Simulation summary

Formula; Space group; System; Theory; ΔE_f [eV per atom]; observed
Ir5Sb5Ta4; I-4, tetragonal; non-spin-polarized; DFT-HSE06; -0.69; -
ClPdSe; P4_2/mmc, tetragonal; -; r2SCAN+rVV10; -0.56; -
NaLi3I4; Pca21; -; DFT-r2SCAN; -1.39; -
CdInRh2; P4/mmm, tetragonal; -; DFT-r2SCAN; -0.38; -
As2LaRu2; I4/mmm, tetragonal; -; DFT-r2SCAN; -0.86; -
potassium chloroplatinite (K2PtCl4); P4/mmm, tetragonal; -; DFT-r2SCAN; -1.58; formation enthalpy -1054.4 kJ/mol (298 K)
C20P3Sr6; P-1, triclinic; -; DFT-r2SCAN; -0.39; -
Na2PdTe2; Cmc2_1, orthorhombic; -; DFT-r2SCAN; -0.81; -
BaGeHgRu; P4/nmm, tetragonal; -; DFT-PBEsol; -0.42; -
cadmium carbodiimide (CdCN2); P6_3/mmc, hexagonal; -; DFT-r2SCAN; -0.01; -
Ag3Na3Sb2; P-3m1, trigonal; -; DFT-PBE; -0.23; -
Ni3P; R3; -; DFT-PBEsol; -0.41; Ni3P (I-4): formation enthalpy -50.2 kcal/mol (298 K)
CaCo2O6Pd; C2/m, monoclinic; -; DFT-r2SCAN; -1.53; -
rubidium hydroxide (RbOH); Cmc2_1, orthorhombic; -; r2SCAN+rVV10; -1.46; RbOH (P21/m): formation enthalpy -98.9 kcal/mol (298 K)
LiNaPb2; R-3m, rhombohedral; -; r2SCAN+rVV10; -0.26; -
CuLiLu2Se4; P2_1/m, monoclinic; -; r2SCAN+D4; -1.60; -
ZnMoO4; P2/c; -; DFT-r2SCAN; -1.98; ZnMoO4 (P-1): formation enthalpy -1139.7 kJ/mol, or -1.9687 eV/atom
MnSe2; Pnnm; -; r2SCAN+rVV10; -0.60; MnSe2 (Pa-3): formation enthalpy -180.5 kJ/mol (single crystal, 298.15 K, recalculated from 630-760 K with estimated heat capacity, emf)
PdSbZr; P4/nmm, tetragonal; -; DFT-r2SCAN; -0.77; -
europium(II) carbodiimide (EuCN2); Pnma, orthorhombic; -; DFT-r2SCAN; -0.93; -
Cu4S3Se; R-3m, rhombohedral; -; r2SCAN+rVV10; -0.22; -
C5Hf3HoTa; R3m, rhombohedral; -; DFT-r2SCAN; -0.89; -
calcium subnitride (Ca2N); R-3m, rhombohedral; -; r2SCAN+rVV10; -0.93; -
Be2ScSi4Ti3; Cm, monoclinic; -; DFT-r2SCAN; -0.63; -